DFT results

CaSiN2 (space group Pna21, no. 33)
functional: r²SCAN+U, at the ground state's structure
estimated depth of Eu²⁺'s 5d level below the conduction band: 0.85 eV

K2SiF6 (space group R-3m)
functional: r²SCAN+U, at the ground state's structure
estimated depth of Eu²⁺'s 5d level below the conduction band: 0.94 eV

CaGeN2 (space group I-42d, no. 122)
functional: r²SCAN+U, at the ground state's structure
estimated depth of Eu²⁺'s 5d level below the conduction band: 0.26 eV

NaLi3Se2 (space group P-4m2, no. 115)
functional: r²SCAN+U ΔSCF estimate
estimated depth of Eu²⁺'s 5d level below the conduction band: 0.61 eV